Pb$_7$SnTe$_8$ in #225 / r2SCAN+rVV10 shifted to the HSE06 gap / α$_{direct}$ at λ = 589 nm: 83 per μm / maximum theoretical PV efficiency for a 0.5-micrometer-thick absorber (direct absorption only): 19.1 %
vacancy-ordered double perovskite cesium platinum iodide / r2SCAN+rVV10 shifted to the HSE06 gap / α$_{direct}$ at λ = 589 nm: 10 per μm / maximum theoretical PV efficiency for a 0.5-micrometer-thick absorber (direct absorption only): 15.0 %